Calculated properties

| compound | symmetry | system | theory | remark | change in total cell magnetization due to one vacancy [μB] |
|---|---|---|---|---|---|
| monoclinic HgCd2Te3 (mercury cadmium telluride) | Cc | Vac(Cd) (q = 0) center | r2SCAN+rVV10 | - | 0.00 |
| triclinic Pt3Ge4IrSe4 | P1 | Vac(Se) (q = 0) center | r2SCAN+rVV10 | - | 0.00 |
| LaMgPd2Al | P4/nmm | neutral Pd vacancy | r²SCAN | - | 0.00 |
| cubic Ag3TaSe4 (silver tantalum selenide) | P-43m | Vac(Ta) (q = 0) center | r²SCAN | - | 1 |
| afwillite (Ca3Si2O6(OH)2·2H2O) | - | Vac(O) (q = 0) center | r²SCAN | - | 0.00 |
| monoclinic Nb2VSe4 (niobium vanadium selenide) | C2/m | Va(Se) (q = 0) center | r2SCAN+rVV10 | - | 0.11 |
| triclinic MnTaO4 (manganese tantalum oxide) | P-1 | Vac(Ta) (q = 0) center | r²SCAN | - | 3 |
| spinel Cr2HgO4 | - | Vac(Cr) (q = 0) center | r²SCAN | - | -6 |
| tetragonal ScAsS | P4/nmm | Vac(S) (q = 0) center | r2SCAN+rVV10 | - | 0.00 |
| Dy2InSe | Cmcm | neutral In vacancy | r²SCAN | 4f moments left out | 0.00 |
| tetragonal LiHg2AlSe4 (lithium mercury aluminum selenide) | I-4 | Vac(Hg) (q = 0) center | r2SCAN+rVV10 | - | 0.00 |
| tetragonal NdBi2AuO4 (neodymium bismuth gold oxide) | P4/mmm | Vac(Bi) (q = 0) center | r²SCAN | 4f moments left out | 0.00 |
| rhombohedral SmTh3N4 (samarium thorium nitride) | R-3m | Vac(N) (q = 0) center | r²SCAN | 4f moments left out | 0.00 |
| CsCl-type RhSc | - | Vac(Rh) (q = 0) center | r²SCAN | - | 0.00 |
| monoclinic La-Mg-Rh compound LaMg3Rh | P2_1/m | Vac(Mg) (q = 0) center | r²SCAN | - | 0.00 |
| TmAl3(BO3)4 | R32 | neutral O vacancy | r2SCAN+rVV10 | 4f moments left out | 0.00 |
| orthorhombic Ti3Sn7O20 (titanium tin oxide) | Cmmm | Vac(O) (q = 0) center | r²SCAN | - | 0.00 |
| trigonal FeLaTeO6 | P-31c | Vac(O) (q = 0) center | r2SCAN+U | - | 0.00 |
| monoclinic ErCuW2O8 (erbium copper tungsten oxide) | P2/c | Vac(O) (q = 0) center | r²SCAN | 4f moments left out | 0.00 |
| tetragonal Y2GaS (yttrium gallium sulfide) | I4_1/amd | Vac(Y) (q = 0) center | r2SCAN+rVV10 | - | 0.00 |
| cubic U-Ni-Zn compound UNi4Zn | F-43m | Vac(Zn) (q = 0) center | r²SCAN | - | 2.49 |
| monoclinic NiCu2SiO5 | C2/m | Vac(O) (q = 0) center | r2SCAN+U | - | 2 |
| ZnRuO4 | P2/c | neutral O vacancy | r2SCAN+U | - | 0.00 |
| tetragonal CrAsO4 | I4_1md | Vac(Cr) (q = 0) center | r2SCAN+U | - | 2.06 |